DFT results

formula  symmetry  case  experiment  method  remark  result
MoNZr(001) slab  P4/nmm, #129  -  -  RPBE  -  adsorption energy of whole H2O in RPBE -0.30 eV
CuCdGaS3  Cc  -  -  r²SCAN+rVV10  -  bulk modulus 77 GPa
Al3NZr5(11-22) slab  P6_3/mcm, #193  -  -  the study of adsorption in HSE06 (starting from r²SCAN's structures)  -  adsorption energy of H by HSE06 -1.237 eV
NY2Zr  Immm, #71  -  -  r²SCAN+rVV10  -  density 5.31 g/cm³; energy above competing phases 97 meV/atom; cohesive energy 5.82 eV/atom; states at Fermi level 0.83 per eV per atom
Ba3CdCr4O32P8  P1, #1  -  -  r²SCAN+U  -  bulk modulus 57 GPa
RbNaTe5  Cm  -  -  r²SCAN+rVV10  -  bulk modulus 16 GPa
Ca16O32PdSi7  Cm, #8  -  -  DFT-r2SCAN  -  formation energy -3.13 eV per atom
Li2MnW2O8  P-1  -  -  r²SCAN+U  -  computed band gap 2.81 eV
Sc12Co6In  Im-3  (111) surface  -  DFT-r2SCAN  -  surface energy 1.47 J/m²
PtSi64  R-3m, #166  S(i)  -  DFT-r2SCAN  -  volume that one added S atom takes up 16.8 Å³; change of the cell's net moment with one S atom added 0.00 μB
Al6MgO10  Cm, #8  temperature: 1600  -  PET-MAD, by classical dynamics  -  mean linear thermal expansion from 300 K to 1600 K in dynamics under a universal potential 9.8 10⁻⁶/K
N3UZr2  Pnma, #62  -  -  DFT-r2SCAN  -  formation energy -1.80 eV per atom
GeOSm(10-17) slab  R-3m, #166  -  -  DFT-r2SCAN  -  surface energy 0.93 J/m²
Pb2Y2O7  Fd-3m  -  -  G0W0 with spin-orbit coupling  -  computed band gap 2.48 eV
AsCuGeSe  Pca2_1, #29  -  -  DFT-r2SCAN  -  shear modulus 35 GPa; Young's modulus 90 GPa
Br6ErNa3  P2_1/c, #14  -  -  r²SCAN+rVV10  -  volume 28.3 Å³ per atom
Ag3BiTe3  R-3  -  -  DFT-r2SCAN  another defect is cheaper  energy of the cheapest swap of two unlike atoms 0.91 eV
O2Si  Ibam, #72  Fe(Si)  -  the study of a defect (r²SCAN, against HSE06's band edges)  -  defect's formation energy in mid-gap, under the growth that favours it 1.21 eV
kesterite Ag2SnTe4Zn(100) slab  -  -  -  DFT-r2SCAN  -  surface energy 0.41 J/m²
Cu2Te2Y7  Imm2, #44  -  -  DFT-r2SCAN  the magnetic order is undecided  largest atomic moment 0.16 μB; magnetisation 0.00 T; size of the spin polarisation at Fermi level 0.00 %; lead of parallel spins over the best other order -1 meV per magnetic atom
NbSnTi  Cmcm, #63  -  -  DFT-r2SCAN  -  shear modulus 62 GPa; Young's modulus 161 GPa
chalcopyrite As2SiZn(110) slab  -  -  -  DFT-r2SCAN  -  surface energy 0.77 J/m²
BiO4Ta  Pbcn, #60  -  BiO4Ta (phase not stated): density 9.149 g/cm³ (from XRD lattice parameters)  r²SCAN+rVV10  -  density 8.93 g/cm³; energy above competing phases 36 meV/atom; cohesive energy 6.15 eV/atom
SrIrGa3  Cmcm  -  -  DFT-r2SCAN  -  shear modulus 39 GPa; Young's modulus 99 GPa
IrMn3Ta2(0001) slab  P6_3/mmc, #194  slab: large  -  RPBE  -  adsorption energy of S by RPBE -2.69 eV
Sc3SeS2  Immm  -  -  DFT-r2SCAN  -  density 4.14 g/cm³; energy above competing phases 53 meV/atom; cohesive energy 5.42 eV/atom; states at Fermi level 0.53 per eV per atom
B2MgO6Pb2  C2/m, #12  -  -  r²SCAN, harmonic  -  lowest optical phonon at Γ (negative if imaginary) by r2SCAN 40 cm⁻¹; highest phonon at Γ without the LO shift by r2SCAN 1248 cm⁻¹; lowest phonon among the waves that double the cell (negative if imaginary) by r2SCAN -24 cm⁻¹; most imaginary phonon (negative, or 0 if there is none) by r2SCAN -24 cm⁻¹; top of the phonon spectrum by r2SCAN 1339 cm⁻¹
Hf2SbZr  Cmcm, #63  -  -  DFT-r2SCAN  -  bulk modulus 113 GPa
Ga3La2Pd4(130) slab  Cmce, #64  -  -  DFT-r2SCAN  -  work function 3.40 eV
Hg3SnO2F6  P-3m1  -  -  HSE06+D3  -  computed band gap 3.34 eV
wolframite-type ScTaO4  P2/c  -  -  r²SCAN, of the electrons alone, at long wavelengths  -  birefringence 0.098; refractive index 2.160
OsPdSb6  C2/m  -  -  r²SCANh  -  net magnetic moment 0.00 μB per atom